DFT results

Q: What does r²SCAN+rVV10 give for the etch step (*Ge)2(*GeH)GeF + F(g) → (*Ge)(*GeH)GeF2 + *Ge• (F• breaking the Ge-Ge back bond) on Ge(100)-(2×1), with one H on each dimer atom (1.28 nm² cell) (remark: its electronic state is in doubt; the etchant has already bound at the start; the saddle may be that of another motion)?
A: The Ge-F separation at the saddle point (bond formed in the reaction) is 2.22 Å, the Ge-Ge distance at the transition state, a bond that the reaction breaks is 2.59 Å and the lower bound on ν‡, the imaginary frequency at the saddle point is 124 cm^-1.